[PBEsol+DMFT] Hf₃Zr₃PtPd (R3, No. 146), 1 + 1 superlattice: largest lasting moment of a d shell in the paramagnet = 0.020 μB, largest instantaneous moment of a d shell = 0.847 μB, mass enhancement of the quasiparticles = 1.002
[PBEsol+DMFT] CuNiAlB₂ (Cmmm, No. 65), 1 + 1 superlattice: largest lasting moment of a d shell in the paramagnet = 0.001 μB, largest instantaneous moment of a d shell = 1.006 μB, mass enhancement of the quasiparticles = 1.077
[PBEsol+DMFT] Ta₂RhAuCo₂Cd₂ (P4̄m2, No. 115), 1 + 1 superlattice: largest lasting moment of a d shell in the paramagnet = 0.629 μB, largest instantaneous moment of a d shell = 1.503 μB, mass enhancement of the quasiparticles = 1.636
[PBEsol+DMFT] BaSrCuO₃ (Pmmm, No. 47), 1 + 1 superlattice: largest lasting moment of a d shell in the paramagnet = 0.293 μB, largest instantaneous moment of a d shell = 0.903 μB, mass enhancement of the quasiparticles = 1.646
[PBEsol+DMFT] Co₂AsTe₂, isolated sheet: largest lasting moment of a d shell in the paramagnet = 0.096 μB, largest instantaneous moment of a d shell = 1.347 μB, mass enhancement of the quasiparticles = 1.269
[PBEsol+DMFT] HfFeIr₂Co₂AlGa (P4̄m2, No. 115), 1 + 1 superlattice: largest lasting moment of a d shell in the paramagnet = 2.638 μB, largest instantaneous moment of a d shell = 2.825 μB
[PBEsol+DMFT] Co₃Al (Fm3̄m, No. 225): largest lasting moment of a d shell in the paramagnet = 1.539 μB, largest instantaneous moment of a d shell = 1.845 μB, mass enhancement of the quasiparticles = 4.601
[PBEsol+DMFT] L10 CoPt: largest lasting moment of a d shell in the paramagnet = 1.217 μB, largest instantaneous moment of a d shell = 1.779 μB, mass enhancement of the quasiparticles = 2.721
[PBEsol+DMFT] HfMoTa2O8 (P2/m), 2 + 2 superlattice: largest lasting moment of a d shell in the paramagnet = 0.306 μB, largest instantaneous moment of a d shell = 1.642 μB, mass enhancement of the quasiparticles = 1.191
[PBEsol+DMFT] VSe₂ (vanadium diselenide) (P3̄m1, No. 164): largest lasting moment of a d shell in the paramagnet = 0.541 μB, largest instantaneous moment of a d shell = 1.916 μB, mass enhancement of the quasiparticles = 1.531
[PBEsol+DMFT] Cr4CoRh (F-43m), 1 + 1 superlattice: largest lasting moment of a d shell in the paramagnet = 0.417 μB, largest instantaneous moment of a d shell = 1.919 μB, mass enhancement of the quasiparticles = 1.377
[PBEsol+DMFT] VSb (vanadium antimonide) (P6/mmm, No. 191): largest lasting moment of a d shell in the paramagnet = 0.381 μB, largest instantaneous moment of a d shell = 1.919 μB, mass enhancement of the quasiparticles = 1.423
[PBEsol+DMFT] Zr₂Ti₂Mn₃Rh (P4mm, No. 99), 2 + 2 superlattice (remark: doubtful: the result may owe much to the strain of another method's geometry): largest lasting moment of a d shell in the paramagnet = 2.763 μB, largest instantaneous moment of a d shell = 3.167 μB
[PBEsol+DMFT] NiCo₃Al₂ (P4/mmm, No. 123): largest lasting moment of a d shell in the paramagnet = 0.497 μB, largest instantaneous moment of a d shell = 1.458 μB, mass enhancement of the quasiparticles = 1.971
[PBEsol+DMFT] HfTiGe (P4/nmm): largest lasting moment of a d shell in the paramagnet = 0.282 μB, largest instantaneous moment of a d shell = 1.658 μB, mass enhancement of the quasiparticles = 1.224
[PBEsol+DMFT] MnVFeSi (I4̄m2, No. 119), 3 + 3 superlattice: largest lasting moment of a d shell in the paramagnet = 1.926 μB, largest instantaneous moment of a d shell = 2.529 μB
[PBEsol+DMFT] AuRhO₂ (R3̄m, No. 166): largest lasting moment of a d shell in the paramagnet = 0.018 μB, largest instantaneous moment of a d shell = 1.010 μB
[PBEsol+DMFT] NbMoCN (P-3m1), 2 + 2 superlattice: largest lasting moment of a d shell in the paramagnet = 0.183 μB, largest instantaneous moment of a d shell = 1.740 μB, mass enhancement of the quasiparticles = 1.143
[PBEsol+DMFT] MgCoNiIn (F4̄3m, No. 216): largest lasting moment of a d shell in the paramagnet = 0.428 μB, largest instantaneous moment of a d shell = 1.395 μB, mass enhancement of the quasiparticles = 1.694
[PBEsol+DMFT] Ni₂BiSb (Amm2, No. 38): largest lasting moment of a d shell in the paramagnet = 0.069 μB, largest instantaneous moment of a d shell = 0.965 μB, mass enhancement of the quasiparticles = 1.282
[PBEsol+DMFT] RhAuIn₄ (P4/mmm, No. 123): largest lasting moment of a d shell in the paramagnet = 0.000 μB, largest instantaneous moment of a d shell = 1.099 μB, mass enhancement of the quasiparticles = 1.030
[PBEsol+DMFT] TaVSi₄ (P4/mmm, No. 123), 1 + 1 superlattice: largest lasting moment of a d shell in the paramagnet = 0.101 μB, largest instantaneous moment of a d shell = 1.837 μB, mass enhancement of the quasiparticles = 1.097
[PBEsol+DMFT] V₂Ni₃Pd₃ (Pmmn, No. 59), 2 + 2 superlattice: largest lasting moment of a d shell in the paramagnet = 0.729 μB, largest instantaneous moment of a d shell = 2.081 μB, mass enhancement of the quasiparticles = 1.552
[PBEsol+DMFT] ScCoB₂ (Amm2, No. 38): largest lasting moment of a d shell in the paramagnet = 0.218 μB, largest instantaneous moment of a d shell = 1.459 μB, mass enhancement of the quasiparticles = 1.236